First-principles data

According to r2SCAN, CaGd2S2F4 (I4/mmm, tetragonal) has a zz component of the F electric-field-gradient tensor in its principal axis system of -2.25 ×10²¹ V/m² and an EFG asymmetry (F) of 0.26.
At the r2SCAN level, BaIr2Al5 (Immm) shows a zz component of the Ba electric-field-gradient tensor in its principal axis system of -8.05 ×10²¹ V/m², an EFG asymmetry (Ba) of 0.94, an unsigned quadrupole coupling constant (QCC) of Ba of 45.9 MHz and a highest Ba NQR frequency of 26.1 MHz.
According to r2SCAN, MnMoN2 (P6_3/mmc, hexagonal) has a zz component of the Mn electric-field-gradient tensor in its principal axis system of -1.13 ×10²¹ V/m², an EFG asymmetry (Mn) of 0.07, an unsigned quadrupole coupling constant (QCC) of Mn of 9.05 MHz, a highest Mn NQR frequency of 2.71 MHz, a zz component of the Mo electric-field-gradient tensor in its principal axis system of -2.79 ×10²¹ V/m² and an EFG asymmetry (Mo) of 0.10.
According to r2SCAN+U, LaCrTaO6 (P-31c, trigonal) has a zz component of the La electric-field-gradient tensor in its principal axis system of -9.44 ×10²¹ V/m², an EFG asymmetry (La) of 0.00, an unsigned quadrupole coupling constant (QCC) of La of 47.0 MHz, a highest La NQR frequency of 10.1 MHz, a zz component of the Cr electric-field-gradient tensor in its principal axis system of 9.96 ×10²¹ V/m² and an EFG asymmetry (Cr) of 0.00.
According to r2SCAN, CaGe2As2 (P4_2mc, tetragonal) has a zz component of the As electric-field-gradient tensor in its principal axis system of -17.6 ×10²¹ V/m², an EFG asymmetry (As) of 0.40, an unsigned quadrupole coupling constant (QCC) of As of 133 MHz and a highest As NQR frequency of 68.0 MHz.
According to r2SCAN, La3CO2 (Fddd, orthorhombic) has a zz component of the C electric-field-gradient tensor in its principal axis system of 0.10 ×10²¹ V/m² and an EFG asymmetry (C) of 0.33.
At the r2SCAN+rVV10 level, ThAsTe (P4/nmm, tetragonal) shows a zz component of the Th electric-field-gradient tensor in its principal axis system of -6.29 ×10²¹ V/m², an EFG asymmetry (Th) of 0.00, an unsigned quadrupole coupling constant (QCC) of Th of 473 MHz, a highest Th NQR frequency of 142 MHz, a zz component of the As electric-field-gradient tensor in its principal axis system of -19.5 ×10²¹ V/m² and an EFG asymmetry (As) of 0.00.
According to r2SCAN, BaSr4InAl5 (P-6m2, hexagonal) has a zz component of the Ba electric-field-gradient tensor in its principal axis system of -7.11 ×10²¹ V/m², an EFG asymmetry (Ba) of 0.00, an unsigned quadrupole coupling constant (QCC) of Ba of 40.5 MHz and a highest Ba NQR frequency of 20.3 MHz.
According to r2SCAN, Rb4BaGe3O9 (C2) has a zz component of the Ba electric-field-gradient tensor in its principal axis system of -7.94 ×10²¹ V/m², an EFG asymmetry (Ba) of 0.42, an unsigned quadrupole coupling constant (QCC) of Ba of 45.3 MHz and a highest Ba NQR frequency of 23.3 MHz.
At the r2SCAN level, V6NiGe (Pm-3, cubic) shows a zz component of the V electric-field-gradient tensor in its principal axis system of -2.64 ×10²¹ V/m², an EFG asymmetry (V) of 0.87, an unsigned quadrupole coupling constant (QCC) of V of 3.32 MHz, a highest V NQR frequency of 0.654 MHz, a zz component of the Ni electric-field-gradient tensor in its principal axis system of 0.00 ×10²¹ V/m² and a zz component of the Ge electric-field-gradient tensor in its principal axis system of 0.00 ×10²¹ V/m².
According to r2SCAN+rVV10, Hg2AsCl (Pmma, orthorhombic) has a zz component of the As electric-field-gradient tensor in its principal axis system of 5.54 ×10²¹ V/m², an EFG asymmetry (As) of 0.53, an unsigned quadrupole coupling constant (QCC) of As of 41.7 MHz, a highest As NQR frequency of 21.8 MHz, a zz component of the Cl electric-field-gradient tensor in its principal axis system of 7.96 ×10²¹ V/m² and an EFG asymmetry (Cl) of 0.19.
According to r2SCAN+rVV10, Fr2AgInCl6 (Fm-3m, cubic) has a zz component of the Fr electric-field-gradient tensor in its principal axis system of 0.00 ×10²¹ V/m², a zz component of the Ag electric-field-gradient tensor in its principal axis system of 0.00 ×10²¹ V/m², a zz component of the In electric-field-gradient tensor in its principal axis system of 0.00 ×10²¹ V/m², a zz component of the Cl electric-field-gradient tensor in its principal axis system of 14.4 ×10²¹ V/m², an EFG asymmetry (Cl) of 0.00 and an unsigned quadrupole coupling constant (QCC) of Cl of 28.4 MHz.